compound  space group  system  functional  remark  electron work function [eV]
CoPt3  P4/mmm  (110)-oriented surface, slab thickness = 7.7 Å  LDA  -  5.61
LaTe2S  Cmcm  nanosheet, number of layers: 1  MS0  doubtful  4.87